AsTe2 (C2/m)
functional: rev-vdW-DF2
computed band gap: 0.00 eV

CdLiAs (P4/nmm)
functional: HSE06
computed band gap: 0.63 eV

Ga2O3 (gallium oxide) (Cc)
functional: HSE06
computed band gap: 3.97 eV
measured: Ga2O3 (C2/m): band gap 4.9 eV (direct)

CdMg2Se3 (Cc)
functional: HSE06
computed band gap: 2.84 eV

IrNiO4 (P2/c)
functional: r²SCAN
computed band gap: 0.00 eV

Fe5Co4Ge (R-3m)
functional: r²SCAN
computed band gap: 0.00 eV

BaO (barium oxide) (P6_3/mmc)
functional: r2SCAN+rVV10
computed band gap: 2.39 eV
measured: BaO (Fm-3m): band gap 4.2 eV (single crystal)

As2Se3 (arsenic triselenide) (C2/m)
functional: G0W0 with spin-orbit coupling
computed band gap: 1.05 eV
measured: As2Se3 (amorphous): optical gap 1.8 eV (300 K, optical absorption)

Ho2GeCl2 (P-3m1)
functional: r2SCAN+rVV10
remark: 4f levels left out
computed band gap: 0.16 eV

KGaH4 (potassium gallium hydride) (Pnma)
functional: HSE06
computed band gap: 6.24 eV

Mo3Sr4O10 (I4/mmm)
functional: r²SCAN
computed band gap: 0.00 eV

Ca4AsBr5 (Cmmm)
functional: HSE06
computed band gap: 2.79 eV